An In atom (bonded to 5 O at 2.08 to 2.28 Å) in a-InGaZnO4 obtained at a quenching rate of 3 K ps⁻¹ (defect-free, quenched sample 8) was studied in DFT-r2SCAN (remark: such values missed their lab check, which had only other elements; a learned potential made the glass), where its quadrupole coupling C_Q of ¹¹⁵In equals -140 MHz and its field-gradient asymmetry η equals 0.55.